Calculated properties

MnCo₂ (P3̄m1), at 5 GPa / LDA / volume change -1.496 %
VSiC₂ (P3m1) / PBEsol / electronic DOS in a window of about ±0.4 eV centered on the Fermi energy 0.355 states/eV per atom
Zr2WSiO8 (R3m), +0.75% uniaxial strain along [0001] / r2SCAN / unit-cell parameter a 5.923 angstrom / lattice parameter c 30.84 angstrom / D_calc 2.777 g/cm^3 / average distance from each atom to its closest neighbor 1.780 angstrom / shortest Zr–neighbor distance in the first coordination shell 1.965 angstrom / d_max from Zr to its first coordination shell 1.987 angstrom
La2RuInO6 (Fm-3m) / SevenNet-l3i5 (machine-learned potential) / enthalpy of formation -2.06 eV atom⁻¹